Calculated properties

CaF₂ (space group Fm3̄m, #225), fluorite lattice, pulled along [100], free to deform laterally and in shear by r²SCAN (remark: past the first instability in r2SCAN) -> distance between the F-F neighbours that the load stretches most (at 12.5% tensile strain) 3.057 Å, distance between the F-F neighbours that the load stretches most (at 15% tensile strain) 3.125 Å, distance between the F-F neighbours that the load stretches most (at 17.5% tensile strain) 3.193 Å, distance between the F-F neighbours that the load stretches most (at 20% tensile strain) 3.261 Å, distance between the F-F neighbours that the load stretches most (at 22.5% tensile strain) 3.329 Å, distance between the F-F neighbours that the load stretches most (at 25% tensile strain) 3.397 Å